Simulation summary

tungsten carbide (P-6m2), self-supporting film (orientation (10-10), thickness 1.77 nm), 14-atomic-layer slab, asymmetrically terminated, topmost layer C, 300 K, J ∥ [1-210] by r²SCAN (remark: not checked against measurements; magnetic here, unlike the bulk, perhaps spuriously; functionals differ widely on its moments; another spin state competes) -> ballistic conductance per width 12.1 G₀/nm, ballistic conductance per cross-sectional area 0.532 ×10¹⁵ S/m², ratio to the bulk's ballistic conductance per area 2.01, ratio to the bulk's conductivity (at the same constant relaxation time) 2.26, share of the ballistic conductance in the majority spin channel 48 %